diamond (111) slab with every top-layer C capped by a single H, band of the C-H stretch of CH bonded to three C (3 modes per cell) at the reacting site after the step C-H* + SiMe3(NMe2) → C-SiMe3* + HNMe2, A_cell = 0.9 nm²
functional: PBEsol
remark: the product may have lower forms
average length of the stretching bonds: 1.102 Å

gaseous Ca(O2CH), name: (formato)calcium
functional: ωB97M-V//ωB97X-D3(BJ)
calcium 4s content of the orbital vacated by vertical electron removal: 83 %
weight of the vertical-ionisation hole orbital outside the span of the occupied free-atom shells: 12 %
hole-orbital RMS radius (vertical ionisation): 2.2 Å

gas-phase dissociation IrCp(chd) → Ir(chd) + Cp, chd: 1,3-cyclohexadiene
functional: B2GP-PLYP-D3(BJ)//ωB97X-D3(BJ)
remark: not checked against measurements
bond dissociation energy at 0 K: 5.71 eV

the aqueous reaction H2O + Si(OH)3(N(SiH3)2) → Si(OH)4 + SiH3(NHSiH3), undissociated molecules at 1 mol/L in pure water, no explicit solvent
functional: ωB97M-V/C-PCM//B3LYP-D4
remark: checked against only a few measurements
free-energy change ΔG from reactants to products at 25 °C: -42.1 kJ/mol

a-Al2O3 with an OH site density of 7.2 sites/nm², reaction O-H* + Hf(NO3)4 → O-Hf(NO3)3* + HNO3, 1.11 nm² surface unit cell, gas-phase pressure of 10 Pa
functional: transition-state theory on optB88-vdW//r2SCAN+rVV10
remark: r2SCAN+rVV10 missed its lab check on sticking probabilities; includes a surface proton's move; one patch of a glass that a learned potential made; other bonds change too; the slab has a lower form
Arrhenius activation energy of the reaction from the adsorbed state at 250 °C: 0.94 eV
base-10 logarithm of the unimolecular rate constant from the adsorbed state in s⁻¹ at 250 °C: 3.9

gaseous NiCl2⁻, doublet, anion of: nickel dichloride
functional: ωB97X-D3(BJ)
Ni Hirshfeld charge: -0.08 e
Hirshfeld charge per Cl atom: -0.46 e
Hirshfeld spin population on the Ni atom: 0.94
spin population (Hirshfeld) of each chlorine atom: 0.03

a parallel bilayer of BN in Ab Bc stacking, sites lettered from the bottom, anions in capitals, in an applied vertical field D/ε0, positive upward, atoms held fixed, steps are vacuum above minus below, without the applied field's own drop
functional: r2SCAN+rVV10
remark: not checked against measurements
electrostatic potential step at D/ε0 = 2 V/nm: 940.1 mV

gaseous W(O)Me⁺, triplet, cation of: methyloxotungsten
functional: B2GP-PLYP-D3(BJ)//ωB97X-D3(BJ)
remark: the singlet is spin-contaminated, so the true gap is probably about twice this
ΔE_elec(singlet − triplet): 0.28 eV

am-InGaZnO4, In atom (bonded to 5 O; 3.60 Å from the defect) at an O vacancy holding two H (charge +2; as one H on metal and a hydroxyl; the missing O was bonded to 1 In and 2 Ga; nearest metals Ga at 1.9 Å, Ga at 2.1 Å, In at 2.3 Å, Zn at 2.9 Å and Zn at 3.1 Å)
functional: r2SCAN
remark: such values missed their lab check, which had only other elements; a learned potential made the glass; includes a lasting rearrangement of the glass
¹¹⁵In nuclear quadrupole coupling constant (C_Q): -111 MHz
quadrupolar asymmetry parameter ηQ: 0.80

monoclinic P21/c Hf0.5Zr0.5O2 co-doped with Ga (6.25%) and Ta (6.25%) on the cation sublattice, zero stress, one Hf14Zr14Ga2Ta2O64 special quasirandom structure (SQS)
functional: r2SCAN+rVV10
average AIM (Bader) charge of Ga: 2.02 e
average AIM (Bader) charge of Hf: 2.72 e
average AIM (Bader) charge of Zr: 2.68 e
average AIM (Bader) charge of Ta: 3.04 e
average AIM (Bader) charge of O: -1.34 e

the aqueous cleavage of the Si-N bond of Si(NH2)2(OH)-NHSiH3 (a cluster model of silicon nitride) by H2O2 (keeping its O-O bond), 3 further explicit waters, etchant at 1 mol/L, associative path
functional: ωB97M-V/SMD//B3LYP-D4
remark: this method missed its lab check
ΔG(TS4) vs. separated reactants (Si–N cleavage, 25 °C): 38.1 kJ/mol
product-complex free energy at 25 °C, referenced to the free reactants: -34.2 kJ/mol

O solute atom in the Σ7 (321)/[-111] symmetric tilt GB in face-centred cubic Ir, solute at the most compressed Ir site of the GB, 1 atom per 0.83 nm²
functional: r2SCAN
remark: this method missed its lab check; the solute relaxes over 1 Å off that site
dopant or impurity segregation energy, bulk Ir substitutional site as zero (negative if trapped): -0.09 eV

NaTaO3 perovskite, coherent (001) layer, biaxial misfit strain um = -2%, Pnma phase
functional: HSE06 on r2SCAN+rVV10 geometries
remark: not checked against measurements
calculated band gap: 4.26 eV

wurtzite Ga0.75Sc0.25N with O on 12.5% of the anion sites and compensating vacancies on 4.17% of the cation sites, stress-free, one quasi-random Ga34Sc12N42O6 cell
functional: LDA
remark: not checked against measurements
static k value perpendicular to the c-axis at fixed strain: 10.20
low-frequency dielectric constant for E ∥ c, clamped cell: 12.57

LaF3 (0001) surface, reaction La* + 3 F* + 3 Hhfac(g) → La vacancy + La(hfac)3(g) + 3 HF(g) at a top La atom (originally bonded to 9 F), A = 1.33 nm² per surface cell
functional: r2SCAN+rVV10
remark: this method missed its lab check on which materials etch
overall reaction energy per atom removed: 5.12 eV

silicon dangling bond backed by one germanium, one oxygen and one silicon atom near the interface of HfO2/SiO2 on Si0.75Ge0.25(001) strained to the silicon lattice, 0.6 Å into the Si0.75Ge0.25 from interface 1, the upper (001) face of Si0.75Ge0.25 against SiO2, total charge 0, reaction: among the atoms of Si-Cl + H2O, a step that breaks Si-Cl and O-H and forms Si-O, Hf-Cl and O-H
functional: r2SCAN + harmonic transition-state theory
remark: one path at one site in one model; a more direct path may be much lower; only H's modes are counted, with one too many at the saddle; no tunnelling; not checked against measurements
forward H/D kinetic isotope effect at 125 °C: 2.2
forward H/D kinetic isotope effect at 400 °C: 1.6
reverse H/D kinetic isotope effect at 125 °C: 2.0
reverse H/D kinetic isotope effect at 400 °C: 1.5

amorphous Si3N4 with 4.3 NH2 and 4.3 NH per nm², HfCl4 adsorbed on a full inhibitor layer of 1,2,4-triazole (bound by triazole + NH2* → C2H2N3* + NH3; 3.4 per nm²), 1.16 nm² cell
functional: optB88-vdW//r2SCAN+rVV10
remark: not checked against measurements; one patch of a glass that a learned potential made; the slab has a lower form
adsorption energy for molecular (undissociated) adsorption, negative if favourable: -1.54 eV

bare TiN(100), bis(ethylcyclopentadienyl)ruthenium adsorbed on a full inhibitor layer of isopropanol (bound by iPrOH → C3H7O* + ½ H2; 5.0 per nm²), 1.78 nm² cell, gas at 10 Pa
functional: transition-state theory on r2SCAN+rVV10
remark: not checked against measurements; its electronic state is in doubt; with estimated vibrations
lg θeq for molecular adsorption at 250 °C, with no reactions considered: -9.7

aqueous cleavage of the Ge-O bond of GeH2(GeH3)-OH (a cluster model of germanium) by HF with H3O⁺, extra explicit H2O: 3, etchant: 1 mol/L, preassociated, mechanism: associative
functional: PBE0-D3(BJ)/SMD//B3LYP-D4
remark: this method missed its lab check
Gibbs free energy of the reactant complex relative to the separated reactants at 25 °C: 12.8 kJ/mol
G(adduct intermediate) − G(separated reactants) at 25 °C: 11.0 kJ/mol
product-complex free energy at 25 °C, referenced to the free reactants: -0.6 kJ/mol

Si(001)-(2×1) with H on the surrounding sites and one Ga atom in the nearest non-bonded equivalent top-layer site, reaction SiHCl3(g) → SiHCl2* + Cl* (dissociative adsorption) at the two atoms of one dimer (bare Si and bare Si), no Ga–H bond, A = 2.36 nm²
functional: transition-state theory on HSE06-D3(BJ)//r2SCAN+rVV10
remark: r2SCAN+rVV10 missed its lab check on barriers
log₁₀ of the rate of crossing the barrier from the gas, per free site, in s⁻¹, at p = 1 Torr and T = 400 °C: 3.8
log₁₀ of the rate of crossing the barrier from the gas, per free site, in s⁻¹, at p = 1 Torr and T = 600 °C: 3.3
log₁₀ of the rate of crossing the barrier from the gas, per free site, in s⁻¹, at p = 1 Torr and T = 800 °C: 3.0
log₁₀ of the rate of crossing the barrier from the gas, per free site, in s⁻¹, at p = 1 Torr and T = 1000 °C: 2.8
log10 of the surface reaction rate constant in s⁻¹, starting from the adsorbed state, at 400 °C: 10.4
log10 of the surface reaction rate constant in s⁻¹, starting from the adsorbed state, at 600 °C: 10.7

bare Cu(111), reaction Hf(MeCp)2Me(OMe) → Hf(MeCp)2(OMe)* + Me* (Hf(MeCp)2Me(OMe) = methoxo(methyl)bis(methylcyclopentadienyl)hafnium) at a full inhibitor layer of butylphosphonic acid (bound by BuPO3H2 → PC4H10O3* + ½ H2; 5.4 per nm²), 1.48 nm² cell
functional: r2SCAN+rVV10
remark: not checked against measurements; a product has no bond to the surface, and might desorb; a surface atom is drawn up, over an unknown barrier; the inhibitors move aside, over an unknown barrier
reaction energy before product desorption, relative to the separated reactants: 2.37 eV

Be + Cr system (two neutral atoms in free space), lowest state found, referenced to the free atoms
functional: scalar-relativistic PBE0
remark: not checked against measurements
pair potential V(r) at r = 0.3 Å: 896.3 eV
pair potential V(r) at r = 0.35 Å: 612.9 eV
pair potential V(r) at r = 0.4 Å: 435.9 eV
pair potential V(r) at r = 0.45 Å: 320.9 eV
pair potential V(r) at r = 0.5 Å: 242.4 eV
pair potential V(r) at r = 0.6 Å: 143.1 eV

a-In-Ga-Zn-O (In:Ga:Zn = 2:1:3) containing an H_i defect, 162-atom model no. 6
functional: DD-PBE0 + transition-state theory with r2SCAN prefactors
remark: a learned potential made the glass; the activation energy is too high, to judge by measurements
Ea of defect diffusion in charge state +1, 100–400 °C: 1.42 eV
log₁₀(D₀ / cm² s⁻¹) for charge state +1, 100–400 °C: -1.1

OH-functionalized amorphous SiO2 at 4.1 OH/nm², etch step (*O)SiF3 + HCOOH(g) → *OH + SiF3(OCHO)(g) (HCOOH breaking the last Si-O back bond; once the site has reacted with 2 HF), initial d(Si-F) = 1.56, 1.57, 1.57 Å and d(Si-O) = 1.60 Å at the reacting Si, 1.60 Å bond broken, cell area 1.45 nm²
functional: r2SCAN+rVV10
remark: one patch of a glass that a learned potential made; one site of one small amorphous model; the surface is metastable, as it has a lower form
bond length d_O–H in the product for the bond formed in the reaction: 0.97 Å

the aqueous cleavage of the Si-N bond of Si(NH2)3-NHSi(OH)3 (a cluster model of silicon nitride) by water (helped by H3PO4), 3 further explicit waters, etchant at 1 mol/L, associative path
functional: PBE0-D3(BJ)/SMD//B3LYP-D4
remark: this method missed its lab check
G(Int7, adduct) − G(separated reactants) at 25 °C: -75.2 kJ/mol
Gibbs energy of the eighth transition state relative to the separated reactants (H transfer, 25 °C): -59.1 kJ/mol
Gibbs energy of the eighth intermediate relative to the separated reactants (adduct, 25 °C): -57.3 kJ/mol
Gibbs energy of the ninth transition state relative to the separated reactants (H transfer, 25 °C): -46.3 kJ/mol
Gibbs energy of the ninth intermediate relative to the separated reactants (adduct, 25 °C): -47.8 kJ/mol
Gibbs energy of the tenth transition state relative to the separated reactants (Si-N breaks, 25 °C): -27.0 kJ/mol

PdSiSr [No. 198], cell and coordinates from the r²SCAN meta-GGA
functional: PBEsol
ρ₀λ product (constant mean free path approximation): 41.3 ×10⁻¹⁶ Ω m²

an extra N atom in amorphous Ta2N, mean over cells, without zero-point energy
functional: RPBE on rescaled r2SCAN geometries
remark: not checked against measurements; exchange with the host's own atoms wasn't searched, and may be easier; for H in metallic glasses such barriers are mostly above the measured ones; a learned potential made the glass
permeability activation energy EΦ per atom referenced to N2(g): 0.12 eV
activation energy for diffusion Qd: 1.88 eV

4H-CSi [No. 186], N-H pair (N(i)–H(i)), 4H polytype, charge +1, Cs symmetry, local vibrational mode: the 2nd highest of 5, a bend or wag of H across its bond to C
functional: r2SCAN
harmonic wavenumber: 1535 cm⁻¹
harmonic frequency with the defect's H replaced by D: 1154 cm⁻¹
harmonic wavenumber after ¹⁴N → ¹⁵N isotopic substitution at the defect N atom: 1531 cm⁻¹
wavenumber ν̃ in the harmonic approximation (C-13 rather than C-12 at a site 1.09 Å away from the defect's H): 1533 cm⁻¹

splitting of RhCl(PF3)* into RhCl* + PF3* on the mixed aluminum/rhodium-terminated RhAl(110) surface
functional: harmonic transition-state theory on r2SCAN+rVV10//rev-vdW-DF2
remark: the same calculation in rev-vdW-DF2 missed its lab check on barriers
log10 kf(200 °C) in s⁻¹: 4.1
log10 kf(300 °C) in s⁻¹: 5.6
log10 kf(400 °C) in s⁻¹: 6.7
log₁₀(k_−1/s⁻¹), reverse step, per site with θ = 1 for each reacting adsorbate, T = 300 °C: 7.6

transition state for diffusion of H into the Si-terminated tetragonal WSi2(112) surface, the most weakly bound atom of an adsorbed layer of 9.7 H atoms/nm² (8 per cell), with the others left on the surface, between its most stable site up to 2.15 Å deep and that 2.15 to 4.3 Å deep
functional: rev-vdW-DF2
largest shift in a host atom's position caused by all hydrogen atoms in the cell: 0.38 Å
H-induced host strain energy (supercell total for all H atoms): 0.66 eV

CH2C(CH)N/θ-CuAl2(001) (Al-terminated)
functional: r2SCAN+rVV10//rev-vdW-DF2
remark: the same calculation in rev-vdW-DF2 missed its lab check; the surface itself rearranges
energy of formation from CH4(g), NH3(g) and H2(g): 3.36 eV

amorphous In-Ga-Zn oxide (In:Ga:Zn = 5:1:6), In atom (bonded to 5 O; to 6 O without the defect; 3.27 Å from the defect) at an O vacancy holding two H (charge +2; as one H on metal and a hydroxyl; the missing O was bonded to 2 In and 1 Ga; nearest metals Ga at 1.7 Å, In at 2.1 Å, Zn at 3.2 Å, In at 3.3 Å and Zn at 3.4 Å)
functional: HSE06 on r2SCAN geometries
remark: such values missed their lab check, which had only other elements; a learned potential made the glass
¹¹⁵In nuclear quadrupole coupling constant (C_Q): -362 MHz